Simulation summary

1. germanium disulfide in Fdd2, -0.8% [010] uniaxial strain: PET-OMAD-S (machine-learned potential) total energy per atom referenced to zero strain 0.293 meV per atom, σ_uniaxial (tensile > 0) -0.398 GPa
2. In5SnSb3Te in P1, -3.6% [010] uniaxial strain: GAM total energy per atom referenced to zero strain 6.871 meV per atom, σ_uniaxial (tensile > 0) -1.525 GPa
3. NaBrF2 in P63/mmc, -0.5% [0001] uniaxial strain: BEEF-vdW total energy per atom referenced to zero strain 0.131 meV per atom, σ_uniaxial (tensile > 0) -0.306 GPa
4. sphalerite (zinc sulfide), [110]–[001] shear strain: +2.25%: r2SCAN+D3(BJ)-ATM total energy per atom referenced to zero strain 1.541 meV per atom, shear stress 1.135 GPa